Calculated properties

Ba2CuO6Ta [Fm-3m]
functional: r2SCAN meta-GGA
calculated band gap: 0.91 eV

Bi2Ca2Cl5Te [P-3m1]
functional: HSE06 hybrid DFT
calculated least direct gap: 0.54 eV